Calculated properties

We ran HSE06 on r²SCAN geometries on an In atom (bonded to 6 O; to 5 O without the defect; 3.78 Å from the defect) at an O vacancy holding two H (charge +2; as one H on metal and a hydroxyl; the missing O was bonded to 3 In and 1 Ga; nearest metals Ga at 2.0 Å, In at 2.1 Å, In at 2.2 Å, In at 2.4 Å and In at 3.6 Å) in a-In-Ga-O (cation ratio In:Ga = 3:1) (remark: such values missed their lab check, which had only other elements; a learned potential made the glass; the sign means little, as η is near 1) and found that its quadrupole coupling C_Q of ¹¹⁵In is -140 MHz.

When an unsupported nanowire of diameter 0.56 nm with its axis along [100], made of AlMo3 [Pm-3n] (8 atoms per repeat, as Al2Mo6, 300 K, current along the wire) is calculated with DFT-r2SCAN (remark: not checked against measurements; another spin state competes), the ballistic conductance is 3.65 G₀, the ballistic conductance per cross-sectional area is 1.15 ×10¹⁵ S/m², the ratio to the bulk's ballistic conductance per area is 2.01 and the ratio to the bulk's conductivity (at the same constant relaxation time) is 2.64.

We ran DFT-PBEsol on Pca2₁ ZrO2 with an uncompensated oxygen-vacancy concentration of 1.56% of the O sublattice ((111) film at -2% biaxial strain, Zr32O63 cell, lowest unconstrained path found for polarization reversal in 32 formula units) (remark: not checked against measurements; a path that begins at a vacancy wasn't tried) and found that its switching barrier is 23.5 meV per formula unit.

When RhCl(CO)2* → Rh(CO)2* + Cl* on Rh(211) precovered with 7.5 CH3/nm² (1.07 nm² cell) is calculated with harmonic transition-state theory on r²SCAN+rVV10//rev-vdW-DF2 (remark: the same calculation in rev-vdW-DF2 missed its lab check on clean surfaces' barriers; the barrier may be too high, as the path starts above the reactants' lowest state; the saddle has no imaginary mode on a rigid slab; the slab's lower magnetic state isn't used; may be too fast, as any rise to the separated fragments isn't counted), the log10 of the reaction probability per collision from the gas (300 °C, if the layer doesn't block it) is 0.0.

We ran ωB97M-V//ωB97X-D3(BJ) on gaseous MoO2Cl(thf) (name: chlorodioxo(tetrahydrofuran)molybdenum) (remark: not checked against measurements; a ground state's spin is unsure) and found that its adiabatic electron affinity (the anion is in loosely held pieces) is 1.48 eV.

When an O atom (bonded to 3 Zr at 2.00 to 2.24 Å; 3.5 Å from the defect's centre; 4.4 Å into the amorphous ZrO2 from the interface) at interstitial H (charge -1; 3.1 Å into the amorphous ZrO2 from the interface) in a stack of amorphous ZrO2 on an amorphous SiO2 substrate is calculated with PBEsol ΔSCF on HSE06 geometries (remark: atoms' shifts narrowly missed their lab check; one small model of the interface), the core-level O 1s binding-energy shift (relative to the same atom without the defect) is -0.09 eV, the initial-state part of the O 1s shift (relative to the same atom without the defect) is -0.11 eV and the final-state (screening) part of the O 1s shift (relative to the same atom without the defect) is 0.02 eV.

When the reaction TiCpCl2* → TiCl2* + (Cp)* on Si/Ti-terminated C54-TiSi2(131) (axes a < b < c) is calculated with optB88-vdW//rev-vdW-DF2 (remark: the same calculation in rev-vdW-DF2 missed its lab check; the barrier may be too low, as DFT didn't follow the whole path; a much lower path may exist; DFT didn't follow the whole path), the activation barrier from the adsorbed reactant is 1.23 eV.

When an In atom (bonded to 6 O; to 7 O without the defect; 2.60 Å from the defect) at an O vacancy holding two H (charge +2; as one H on metal and a hydroxyl; the missing O was bonded to 3 In and 1 Zn; nearest metals In at 2.1 Å, In at 2.3 Å, Zn at 2.3 Å, In at 2.6 Å and Ga at 3.3 Å) in a-InGaZnO (In:Ga:Zn = 4:1:1) is calculated with HSE06 on r²SCAN geometries (remark: such values missed their lab check, which had only other elements; a learned potential made the glass), the quadrupole coupling C_Q of ¹¹⁵In is -240 MHz.